DFT results

When PbCu2O2 (I41/amd) is calculated with revPBE (remark: doubtful), the orientationally averaged effective hole mass (harmonic average) is 1.038 m0.